formula	space group	functional	remark	energy of mixing from InAlO3 and InGaO3 in the R3c structure [meV/atom]
In2AlGaO6	R3	PBE	doubtful: the cell and its end members may not have kept one structure	3.762